Formula; Space group; Method; Remark; Enthalpy of formation [eV per atom]
Y₄CoAg; No. 15; BEEF-vdW; doubtful: it includes the strain energy of another functional's geometry; -0.15
TaRh₂; No. 65; DFT (r2SCAN); -; -0.63
Ti2TaMoC3; P-1; DFT (r2SCAN); -; -0.75
Nb₅Ru₆Pt; No. 71; r2SCAN+SOC; doubtful: it includes the strain energy of another functional's geometry; -0.31
Ti2Pd2AlSb; I-42d; DFT-PBEsol; -; -0.62
HfZrCu₆; No. 148; MACE-MPA-0 (machine-learned potential); -; -0.10
Lu₂Sc₄Al₂N; No. 139; DFT (r2SCAN); -; -0.72
Sc₄PN₃; No. 221; PET-OMat-S (machine-learned potential); -; -1.51